Simulation summary

RbKLiAlH6 in R-3m
functional: r2SCAN meta-GGA
net magnetization: 0.0 μ_B/atom